Formula; Case; Theory; Remark; Electronic reaction energy ΔEr [eV]; Gibbs free energy change at 200 °C for gaseous reactants and products each at 1 bar [eV]; Gibbs free energy change at 300 °C for gaseous reactants and products each at 1 bar [eV]; Gibbs free energy change at 400 °C for gaseous reactants and products each at 1 bar [eV]
reaction Ni(iPr-dad)2(g) + 3 SiH2I2(g) → NiSi2(s) + 2 CH3CN(g) + SiI2(g) + 5 C2H2(g) + 2 HCN(g) + 8 H2(g) + 4 HI(g); iPr-dad: 1,4-diisopropyl-1,4-diazabutadiene; rev-vdW-DF2; this method missed its lab check, putting depositions too far uphill; 22.48; 7.37; 4.75; 2.11
the reaction Ru(acac)2(CO)2(g) + 6 (CH3)2NNH2(g) → Ru(s) + 6 CH3NCH2(g) + 6 HCN(g) + 6 CO(g) + 13 H2(g); acac: acetylacetonate; rev-vdW-DF2; this method missed its lab check, putting depositions too far uphill; 19.65; -0.93; -4.39; -7.88
reaction RhCp(CO)2(g) + 5 NH3(g) → Rh(s) + 5 HCN(g) + 2 CO(g) + 15/2 H2(g); -; r2SCAN+rVV10//rev-vdW-DF2; this method missed its lab check, putting depositions too far uphill; 12.63; 5.32; 4.18; 3.03
reaction 2 RuH2(PF3)4(g) + 3 SiH4(g) → Ru2Si3(s) + 8 PF3(g) + 8 H2(g); -; optB88-vdW//rev-vdW-DF2; this method missed its lab check, putting depositions too far uphill; 1.09; -6.77; -8.25; -9.72